* amorphous ternary oxide containing indium and gallium in a mole ratio of 1 to 5, Ga atom (bonded to 4 O; 3.35 Å from the defect) at an O vacancy (charge +2; the missing O was bonded to 3 Ga; nearest metals Ga at 1.9 Å, Ga at 2.2 Å, Ga at 2.8 Å, Ga at 3.0 Å and Ga at 3.3 Å): HSE06 on r²SCAN geometries (remark: such values missed their lab check; a learned potential made the glass; includes a lasting rearrangement of the glass) ⁷¹Ga C_Q -26.4 MHz
* amorphous Ga2O3, Ga atom (bonded to 5 O; 4.00 Å from the defect) at an O vacancy holding one H (charge -1; as H on metal; the missing O was bonded to 3 Ga; nearest metals Ga at 1.4 Å, Ga at 1.7 Å, Ga at 2.1 Å, Ga at 3.1 Å and Ga at 3.5 Å): r2SCAN meta-GGA (remark: such values missed their lab check; a learned potential made the glass; metals trap two of the electrons) ⁷¹Ga C_Q 16.6 MHz, η_Q 0.56
* amorphous ternary oxide containing gallium and zinc in a mole ratio of 2 to 1, Ga atom (bonded to 5 O; 3.62 Å from the defect) at an O vacancy with one H 2.2 Å away (charge -1; as H on metal; the missing O was bonded to 2 Ga and 1 Zn; the metals nearest to the vacant site are Ga at 1.2 Å, Zn at 1.9 Å, Ga at 2.4 Å, Ga at 2.7 Å and Zn at 3.1 Å): HSE06 on r²SCAN geometries (remark: such values missed their lab check; a learned potential made the glass; metals trap two of the electrons) ⁷¹Ga C_Q 12.4 MHz
* amorphous In-Ga oxide (In:Ga = 1:2), Ga atom (bonded to 5 O; 2.84 Å from the defect) at an O vacancy holding one H (charge +1; as H on metal; the missing O was bonded to 1 In and 2 Ga; nearest metals Ga at 1.9 Å, In at 2.3 Å, Ga at 2.5 Å, Ga at 2.8 Å and Ga at 3.5 Å): r2SCAN meta-GGA (remark: such values missed their lab check; a learned potential made the glass) ⁷¹Ga C_Q 9.8 MHz, η_Q 0.15
* amorphous ternary oxide containing gallium and zinc in a mole ratio of 5 to 1, Ga atom (with a share of the trapped electrons; neighbours O at 1.89, 1.90, 1.95 and 2.10 Å; nearest metal Ga at 2.38 Å; 1.45 Å from the defect) at an O vacancy with one H 3.9 Å away (charge -1; as H on metal; the missing O was bonded to 2 Ga and 2 Zn; the metals nearest to the vacant site are Ga at 1.4 Å, Ga at 1.7 Å, Ga at 2.1 Å, Ga at 3.0 Å and Ga at 3.6 Å): HSE06 on r²SCAN geometries (remark: such values missed their lab check; a learned potential made the glass; metals trap two of the electrons; the sign means little, as η is near 1) ⁷¹Ga C_Q -13.3 MHz, η_Q 0.91
* amorphous oxide with a metal composition of In:Ga:Zn = 1:4:1, Ga atom (bonded to 5 O; 3.34 Å from the defect) at interstitial H (charge -1; as H on metal; nearest metals Ga at 1.7 Å, Zn at 1.8 Å, Ga at 2.8 Å, Ga at 3.0 Å and Ga at 3.1 Å): r2SCAN meta-GGA (remark: such values missed their lab check; a learned potential made the glass; usually not the lowest form at this charge) ⁷¹Ga C_Q -21.6 MHz, η_Q 0.70